Calculations on ordered NiGe0.5Si0.5 (#26) with r2SCAN (remark: doubtful) yield an electronic density of states near the Fermi level (within about 0.2 eV) of 0.250 states/eV per atom.

Calculations on Ag2GeS2Te (Imm2) (+3% shear strain between [001] and [100]) with r2SCAN yield a strain energy per atom of 1.198 meV/atom and a τ of 0.524 GPa.

Calculations on CaCu (#221) with PET-OMAD-S (machine-learned potential) yield a Voigt–Reuss–Hill shear modulus of 20.72 GPa, a Hill-averaged Young's modulus of 53.43 GPa, an elastic stiffness constant C11 of 64.56 GPa, an elastic stiffness constant C12 of 31.06 GPa, an elastic stiffness constant C44 of 23.89 GPa and a ν_VRH of 0.289.

Calculations on MnNi7 (P4/mmm) with PBEsol yield a calculated density of 9.132 g/cm3, a mean nearest-neighbour (NN) spacing of 2.463 Å, an a-axis length of 4.926 Å, a c-axis lattice parameter of 6.981 Å and an average Ni-site bond length (12 nearest neighbors) of 2.465 Å.

Calculations on NV2Zr (#65) with WC yield a volume per atom of 13.1 A^3/atom.

With PBEsol, we obtain for ordered NiZr0.625Ti0.375 (#139) an electronic density of states near the Fermi level (within about 0.4 eV) of 1.138 states/eV per atom.

With PET-MAD-S 1.6 (machine-learned potential), we obtain for ordered Sn0.2Si0.8 (#119) ((001) in-plane biaxial strain of -2%) a volume per atom of 22.3 A^3/atom.

With PBEsol+U, we obtain for LaNaO6Ti2 (#146) (remark: doubtful) an electron effective mass of 0.97 m_e.

With PET-OMat-S (machine-learned potential), we obtain for AgSr2Tl (#11) (remark: doubtful: it relaxed to a cell whose proportions differ from the given one's by over 8%) a Voigt–Reuss–Hill shear modulus of 10.43 GPa, a Hill-averaged Young's modulus of 27.51 GPa, a ν_VRH of 0.319, a polycrystalline longitudinal elastic wave velocity vl of 2.602 km/s, a transverse elastic wave velocity in the polycrystal of 1.340 km/s and a ΘD (elastic) of 136.8 K.

With OFR2, we obtain for C3H3BrO2 (#36) (pressure: 4 GPa) a calculated direct gap Eg,dir of 2.872 eV.

Calculations on Al3NiSc2 (#166) with r2SCAN yield a bulk modulus B of 108 GPa.

With GAM, we obtain for P4Sc5Se (#166) (remark: doubtful: it includes the strain energy of another functional's geometry) a ΔEf of -0.99 eV/atom.

With r2SCAN0, we obtain for B20 RuGe (P213) (+1.5% uniaxial strain along [001], other dimensions held) (remark: doubtful) a strong-absorption onset (α = 10 μm⁻¹) of 1.424 eV, a reflectance at 589 nm of 47.08 %, an index of refraction at 589 nm of 4.941, an extinction coefficient at 589 nm of 1.431, an index of refraction at 193 nm of 2.727 and an extinction coefficient at 193 nm of 2.213.

With HSE06, we obtain for Be2CuScTe4 (#40) an energy relative to the ordered I-42m structure of 8.978 meV/atom.

With PBEsol, we obtain for Ag2Te3 (#43) (remark: doubtful) a unit-cell parameter b of 18.88 Å and a c-axis lattice parameter of 4.434 Å.

Calculations on AgBr6Cs2Cu (#139) with HSE06 (remark: doubtful) yield a calculated direct gap Eg,dir of 0.474 eV.